Computed values

Formula	System	Theory	Remark	TS energy shift, covered minus clean surface, gas-referenced [eV]
the reaction Si2Cl6* → 2 SiCl3* on Ni/Si-terminated NiSi(111) precovered with 0.6 iPr-dad per nm²	1.54 nm² cell, iPr-dad: 1,4-diisopropyl-1,4-diazabutadiene	r2SCAN+rVV10//rev-vdW-DF2	the same calculation in rev-vdW-DF2 missed its lab check on clean surfaces' barriers; only an estimate, as no saddle converged; the clean surface's cell may differ in width; the clean surface's value is doubtful	-0.39